Simulation summary

Compound, Symmetry, Functional, Result
intermetallic CaAu2Ga, P63/mmc, r2SCAN meta-GGA, plasma frequency 5.64 eV; rms Fermi velocity 8.28 ×10⁵ m/s; resistivity times mean free path 13.7 ×10⁻¹⁶ Ω m²; lowest plasma frequency 3.93 eV; highest plasma frequency 6.32 eV; resistivity times mean free path along best axis 11.4 ×10⁻¹⁶ Ω m²
Pt4B3, C2/c, r2SCAN meta-GGA, shear modulus 32.7 GPa; Young's modulus 93.7 GPa; Poisson ratio 0.43; density 15.3 g/cm³; hydrostatic bulk modulus 231 GPa; universal anisotropy index 8.8
intermetallic Sc4Pd5Cu, P4/mmm, r2SCAN meta-GGA, wavelength (dip in reflectance) 390 nm; reflectance (dip in reflectance) 28 %
intermetallic CaY2Zn2, P4/mbm, r2SCAN meta-GGA, width of hyperbolic range 0.00 eV; mean interband ε2 from 800 to 2500 nm 40
thallium neptunium tin telluride Tl3NpSn2Te6, C2/m, HSE06 hybrid DFT, calculated band gap 0.00 eV
calcium silver germanide CaAg2Ge2, I4/mmm, r2SCAN meta-GGA, bulk modulus 74 GPa
Hf3PdC, Cmcm, r2SCAN meta-GGA, plasma frequency 2.64 eV; rms Fermi velocity 2.84 ×10⁵ m/s; resistivity times mean free path 22.5 ×10⁻¹⁶ Ω m²; lowest plasma frequency 1.76 eV; highest plasma frequency 3.40 eV; resistivity times mean free path along best axis 14.2 ×10⁻¹⁶ Ω m²
SrPtGa, Pnma, r2SCAN meta-GGA, nearest neighbours (Pt–Ga) 2.66 Å; nearest neighbours (Sr–Pt) 3.12 Å